Computed values

Si₇C [Pm], at 5 GPa / GFN1-xTB (tight binding) / volume: 18.1 Å³/atom
Zr2S3Se [Fmm2], at 4 GPa / rVV10 / volume: 18.8 Å³/atom
gold vanadium fluoride (AuVF₆) [R3̄], +2% uniaxial strain along [0001] / HSE06 / theoretical band gap: 1.94 eV
Hf-Pt-Ni-Al compound Hf₂PtNi₃Al₂ [P3m1] / LAK / density of states within about 0.2 eV of the Fermi level: 0.524 states/eV per atom
Mn-Fe-Co compound Mn₂Fe₃Co₂ [Cm], +3.6% shear strain between [010] and [001] / PET-OMat-S (machine-learned potential) / energy relative to the unstrained cell: 3.289 meV/atom / shear stress: 2.605 GPa
Pd-Ag-Zn-In compound PdAgZnIn [F4̄3m] / GGA-PBEsol / volume: 16.3 Å³/atom
potassium oxide (K₂O) [R3̄m] / HISS+SOC / theoretical band gap: 2.15 eV
Mg4IrPtAl2 [P-6m2], at 2 GPa / mBEEF / reflectance at 589 nm: 52.74 % / refractive index at 589 nm: 3.179 / extinction coefficient at 589 nm: 3.073 / refractive index at 193 nm: 1.264 / extinction coefficient at 193 nm: 1.794